An In atom (bonded to 5 O at 2.10 to 2.35 Å) in amorphous InGaZnO4 (cooled at 3 K/ps) (defect-free, quenched sample 7) was studied in r²SCAN (remark: such values missed their lab check, which had only other elements; a learned potential made the glass; the sign means little, as η is near 1), where its ¹¹⁵In quadrupolar coupling constant C_Q equals 159 MHz and its asymmetry parameter η of the electric field gradient tensor equals 0.96.

An In atom (bonded to 4 O; 3.52 Å from the defect) at an O vacancy (charge 0; the missing O was bonded to 3 In; nearest metals In at 1.8 Å, In at 1.8 Å, In at 3.0 Å, In at 3.2 Å and In at 3.5 Å) in amorphous In-Ga-Zn-O (In:Ga:Zn = 10:1:1) was studied in LAK on r²SCAN geometries (remark: such values missed their lab check, which had only other elements; a learned potential made the glass), where its ¹¹⁵In quadrupolar coupling constant C_Q equals 166 MHz.

An In atom (with a share of the trapped electrons; neighbours O at 2.18, 2.21, 2.21, 2.34 and 2.36 Å; nearest metal In at 2.90 Å; 2.64 Å from the defect) at interstitial H (charge -1; as a hydroxyl; nearest metals In at 2.6 Å, In at 2.6 Å, Zn at 2.7 Å, Zn at 2.8 Å and Zn at 3.0 Å) in amorphous In-Ga-Zn-O (In:Ga:Zn = 2:1:2) was studied in LAK on r²SCAN geometries (remark: such values missed their lab check, which had only other elements; a learned potential made the glass; it may ionize in a larger cell; metals trap two of the electrons, and in HSE06 such forms are almost never as stable as charge +1; includes a lasting rearrangement of the glass; the sign means little, as η is near 1), where its ¹¹⁵In quadrupolar coupling constant C_Q equals -155 MHz and its asymmetry parameter η of the electric field gradient tensor equals 0.92.

An In atom (bonded to 5 O; 2.97 Å from the defect) at interstitial H (charge +1; as a hydroxyl; nearest metals In at 2.6 Å, In at 2.7 Å, Ga at 2.9 Å, In at 3.0 Å and Ga at 3.1 Å) in amorphous In-Ga-Zn oxide (In:Ga:Zn = 3:1:2) was studied in LAK on r²SCAN geometries (remark: such values missed their lab check, which had only other elements; a learned potential made the glass), where its ¹¹⁵In quadrupolar coupling constant C_Q equals -191 MHz.

An In atom (neighbours O at 2.07, 2.11, 2.13, 2.19 and 2.27 Å; nearest metal In at 3.13 Å; 3.12 Å from the defect) at interstitial H (charge +1; as a hydroxyl; nearest metals In at 2.7 Å, In at 2.8 Å, In at 2.9 Å, In at 3.0 Å and In at 3.1 Å) in amorphous In-Ga-Zn-O (In:Ga:Zn = 4:1:1) was studied in HSE06 on r²SCAN geometries (remark: such values missed their lab check, which had only other elements; a learned potential made the glass; includes a lasting rearrangement of the glass), where its ¹¹⁵In quadrupolar coupling constant C_Q equals 311 MHz and its asymmetry parameter η of the electric field gradient tensor equals 0.66.

Within LAK on r²SCAN geometries, an In atom (bonded to 5 O and 1 H; to 5 O without the defect; 2.14 Å from the defect) at an O vacancy holding one H (charge -1; as H on metal; the missing O was bonded to 1 In and 2 Zn; nearest metals Zn at 1.6 Å, Zn at 1.9 Å, In at 2.0 Å, Zn at 3.0 Å and Zn at 3.1 Å) in amorphous In-Ga-Zn-O (In:Ga:Zn = 1:1:2) (remark: such values missed their lab check, which had only other elements; a learned potential made the glass; it may ionize in a larger cell; metals trap two of the electrons, and in HSE06 such forms are almost never as stable as charge +1; the sign means little, as η is near 1) is found to have a ¹¹⁵In quadrupolar coupling constant C_Q of 250 MHz.

Within LAK on r²SCAN geometries, an In atom (bonded to 6 O; 2.64 Å from the defect) at interstitial H (charge +1; as a hydroxyl; nearest metals Zn at 2.4 Å, In at 2.6 Å, Ga at 2.6 Å, In at 2.8 Å and In at 3.1 Å) in amorphous In-Ga-Zn-O (In:Ga:Zn = 5:1:3) (remark: such values missed their lab check, which had only other elements; a learned potential made the glass) is found to have a ¹¹⁵In quadrupolar coupling constant C_Q of 170 MHz.

An In atom (bonded to 5 O and 1 H; to 5 O without the defect; 1.95 Å from the defect) at an O vacancy holding one H (charge -1; as H on metal; the missing O was bonded to 1 In and 2 Ga; nearest metals Ga at 1.9 Å, In at 2.0 Å, Ga at 2.7 Å, Zn at 3.1 Å and Zn at 3.3 Å) in amorphous In-Ga-Zn-O (In:Ga:Zn = 2:1:1) was studied in HSE06 on r²SCAN geometries (remark: such values missed their lab check, which had only other elements; a learned potential made the glass; it may ionize in a larger cell; metals trap two of the electrons, and in HSE06 such forms are almost never as stable as charge +1), where its ¹¹⁵In quadrupolar coupling constant C_Q equals 163 MHz.